{"compound": "second transition state in the aqueous cleavage of the Si-Si bond of Si(AsH2)(SiH3)(OH)-SiH3 (a cluster model of silicon with arsenic) by F⁻", "system": "3 further explicit waters, etchant at 1 mol/L, associative path; at this point: Si-Si breaks and H transfer", "method": "ωB97M-V/SMD//B3LYP-D4", "Si-Si Wiberg bond order (bond to the leaving group)": 0.12, "charge of the central Si in Knizia's intrinsic atomic orbital scheme [e]": 1.16, "leaving Si atom charge (IAO) [e]": -0.27}
{"compound": "HN(CH3)2 adsorbed on Si-terminated ZrSi2(021) (axes c < a < b)", "method": "rev-vdW-DF2", "ΔE_ZPE upon adsorption [eV]": 0.07, "net charge of the adsorbed species by Bader analysis [e]": -0.06, "change in work function due to adsorption of one adsorbate per 0.92 nm² [eV]": -1.33, "highest adsorbate normal-mode frequency (harmonic approximation) [cm^-1]": 3115}
{"compound": "SiC", "space_group": "P6_3mc, hexagonal", "system": "4H polytype, in tension along [2-1-10], other stresses relaxed", "method": "RPBE", "true tensile stress σ at ε = 1% [GPa]": 4.41, "true tensile stress σ at ε = 2.5% [GPa]": 10.6, "true tensile stress σ at ε = 5% [GPa]": 19.8, "true tensile stress σ at ε = 7.5% [GPa]": 27.7, "true tensile stress σ at ε = 10% [GPa]": 34.4, "true tensile stress σ at ε = 12.5% [GPa]": 39.9}
{"compound": "stack of orthorhombic Hf0.5Zr0.5O2 between TiN(111) electrodes", "system": "interface 2", "method": "HSE06", "remark": "one small model of the interface; run without spin; this method failed its lab check", "metal/oxide electron barrier height [eV]": 0.77}
{"compound": "the aqueous equilibrium [La(H2O)9]³⁺ + NO3⁻ ⇌ [La(NO3)(H2O)7]²⁺ + 2 H2O", "system": "ligand, in any protonation state: nitrate", "method": "ωB97M-V/SMD//B3LYP-D4 with no outer waters", "remark": "this method missed its lab check; the method's mean absolute error on like measurements is 8.1 log units", "log10 of the complex formation constant at 25 °C": 0.7, "standard Gibbs energy of reaction (ΔrG°) at 25 °C [kJ mol⁻¹]": -4.2}
{"compound": "bulk GaF3", "space_group": "R-3c", "system": "etch reaction GaF3(s) + CH3OH(g) → GaF2(OCH3)(g) + HF(g)", "method": "r2SCAN+rVV10", "net reaction energy per atom removed [eV]": 3.13}
{"compound": "substitutional N at the O site in amorphous InGaZnO4", "system": "at an O site originally bonded to Ga at 1.91 Å, In at 2.14 Å, In at 2.26 Å, In at 2.33 Å", "method": "DD-PBE0", "remark": "a learned potential made the glass; not checked against measurements, and a related check on crystals missed; a single hole may be bound too weakly; one site in one model", "E_CBM - E(+/0) [eV]": 1.82, "E_CBM - E(0/-) [eV]": 1.32, "E(+/0) - E_VBM [eV]": 1.61, "E(0/-) - E_VBM [eV]": 2.11}
{"compound": "surface reaction NH3(ads) → NH2(ads) + H(ads) on Cp-covered Ru(0001) (1.9 Cp nm⁻²)", "system": "1.59 nm² cell", "method": "RPBE//rev-vdW-DF2", "activation energy from the adsorbed reactant [eV]": 1.15, "reverse Ea relative to isolated adsorbed products [eV]": 1.35}
{"compound": "F-substituted H:Si(100)-(2×1) (6.8 F/nm² replacing H, originally one H per dimer atom)", "system": "recoil ejection of SiF from the surface, kick along the outward normal to the group SiF as a whole, which has 3 Si-Si bonds to the surface and whose Si lies 1.51 Å below the highest atom, 1.18 nm² cell at 0 K, one trajectory after a recoil of 8.461 eV", "method": "r2SCAN molecular dynamics", "net restoring force F acting on the recoiling SiF at 9.01 fs [eV/Å]": 3.46, "net restoring force F acting on the recoiling SiF at 18.86 fs [eV/Å]": 4.64, "net restoring force F acting on the recoiling SiF at 30.74 fs [eV/Å]": 2.26, "net restoring force F acting on the recoiling SiF at 45.5 fs [eV/Å]": 1.12, "net restoring force F acting on the recoiling SiF at 61.26 fs [eV/Å]": 1.09, "net restoring force F acting on the recoiling SiF at 81.16 fs [eV/Å]": 0.96}
{"compound": "gas-phase ion-pair formation e⁻ + HfCl3(NHMe) → HfCl3⁻ + NHMe⁺ (rearranged) + e⁻", "method": "PBE0-D3(BJ)//ωB97X-D3(BJ)", "remark": "not checked against measurements", "thermodynamic energy threshold E_thr at 0 K [eV]": 9.20}
{"compound": "amorphous ternary oxide containing indium and zinc in a mole ratio of 1 to 1", "system": "O atom (bonded to 1 In and 3 Zn; 3.95 Å from the defect) at interstitial H (charge +1; as a hydroxyl; nearest metals Zn at 2.5 Å, In at 2.6 Å, In at 2.6 Å, Zn at 2.6 Å and Zn at 2.9 Å)", "method": "r2SCAN", "remark": "not checked against measurements; a learned potential made the glass; includes a lasting rearrangement of the glass; without the cell's charged background, about 0.2 eV higher per unit of positive charge; with the core hole its sign may differ", "initial-state ΔBE(O 1s) vs. the O mean in the defect-free film [eV]": 0.07, "initial-state O 1s core-level binding energy shift relative to the same atom in the defect-free structure [eV]": 0.02}
{"compound": "gaseous InHCl", "system": "name: chlorohydridoindium", "method": "binary-encounter-Bethe (BEB) theory on Hartree-Fock orbitals with an ωB97M-V threshold", "remark": "not checked against measurements", "electron-impact ionization rate constant (Maxwellian EEDF, Te = 2 eV) [m³/s]": 3.4e-16, "electron-impact ionization rate constant (Maxwellian EEDF, Te = 3 eV) [m³/s]": 2.4e-15, "electron-impact ionization rate constant (Maxwellian EEDF, Te = 5 eV) [m³/s]": 1.4e-14, "electron-impact ionization rate constant (Maxwellian EEDF, Te = 10 eV) [m³/s]": 6.2e-14}
{"compound": "bare W(110)", "system": "surface W atom (bonded to 10 W, and to O and Mo of the adsorbate; 0.1 Å above the adsorbate-free surface's top heavy atom) beside the adsorbed product of the step MoO2Cl2 → MoOCl2* + O*, coverage 0.88 per nm²", "method": "r2SCAN ΔSCF on r2SCAN+rVV10 geometries", "remark": "its lab check passed, but had no case like this; the product may have lower forms", "binding energy of the W 4f7/2 photoemission line (zero at the Fermi level, calibrated using one measured line) [eV]": 31.32, "W 4f7/2 relative binding energy (substrate line set to zero) [eV]": -0.07, "initial-state contribution to the W 4f7/2 core-level shift relative to the substrate peak [eV]": 0.03, "final-state relaxation term in BE(W 4f7/2) − BE(substrate W 4f7/2) [eV]": -0.10}
{"compound": "iodine transfer from adsorbed SiI2N(C(CH3)(NCH3))(CH3) to the Ni-terminated δ-Ni2Si(100) surface (b < a < c cell) leaving adsorbed SiIN(C(CH3)(NCH3))(CH3)", "method": "rev-vdW-DF2", "d(Si–I) at the transition state for the bond being cleaved [Å]": 3.40, "magnitude of the TS imaginary frequency with the slab atoms held fixed [cm^-1]": 16, "total net Bader charge of the adsorbed species in the TS geometry [e]": -0.20, "change in forward activation energy on including zero-point energy [eV]": -0.01}
{"compound": "the Σ3 (112)[1-10] symmetric tilt grain boundary in L12 Al3Sc", "method": "PBEsol", "remark": "not checked against measurements; the cut leaves faces that lie above the crystal's plain ones", "separation energy [J m⁻²]": 2.61}
{"compound": "Ta at the Σ5 (210)[001] symmetric tilt grain boundary in fcc Cu", "system": "substituting for Cu, 1.17 solute atoms per nm²", "method": "LAK + Landauer transport", "remark": "the same calculation in r2SCAN missed its lab check on pure metals' clean boundaries; may not be converged", "segregation-induced change in GB specific resistance [fΩ m²]": 0.253, "specific resistance [fΩ m²]": 0.398, "mean electron reflectance [%]": 31.5, "Landauer conductance per unit area [×10¹⁵ S/m²]": 0.7906}